Simulation summary

compound  space group  system  method  remark  specific surface energy [J/m^2]
Sr$_{2}$Bi$_{2}$NiMnGe$_{2}$O$_{12}$  Cc, no. 9  (11$\bar{1}$)-oriented surface  r²SCAN  -  1.12
Fe4CoB3  Cmcm  (010) surface  r²SCAN  -  2.52
La$_{5}$Cr$_{5}$O$_{14}$  C2, no. 5  (512)-oriented surface  r²SCAN+U  -  1.32
Th$_{2}$Mn$_{3}$Al  R$\bar{3}$m, no. 166  (11$\bar{2}$3)-oriented surface  r²SCAN  -  1.40
NiAs-type vanadium monotelluride  -  (10$\bar{1}$0)-oriented surface  r²SCAN  -  0.83
Mo$_{2}$Mn$_{3}$Si  P6$_{3}$/mmc, no. 194  (11$\bar{2}$2)-oriented surface  r²SCAN+rVV10  -  2.59
tetragonal cesium azide  -  (102)-oriented surface  r²SCAN  -  0.16
AgMg2Ga2NOF12  Cm  (001) surface  r²SCAN  may be polar  0.45
Ba$_{7}$Tc$_{8}$O$_{24}$  Pm$\bar{3}$m, no. 221  (210)-oriented surface  r²SCAN  -  1.38
SmGdCrNiSi$_{4}$  Pmmn, no. 59  (103)-oriented surface  r²SCAN  -  1.45
Sr$_{2}$HfS$_{4}$  I$\bar{4}$2d, no. 122  (101)-oriented surface  r²SCAN+rVV10  perhaps lowered by a distortion  0.49
Tl$_{4}$SnS$_{4}$  P2/m, no. 10  (102)-oriented surface  r²SCAN+rVV10  -  0.23
V$_{6}$InGa  P4/mmm, no. 123  (100)-oriented surface  r²SCAN  may be polar  2.18
monoclinic K2NaSbCl6  P21/c, no. 14  (100) facet  r²SCAN  -  0.21
Ag3Mn(NO3)F6  P1  (001) surface  r²SCAN  -  0.26
Bi$_{3}$ZrIr$_{4}$O$_{14}$  R$\bar{3}$m, no. 166  (21$\bar{3}$1)-oriented surface  r²SCAN  -  1.27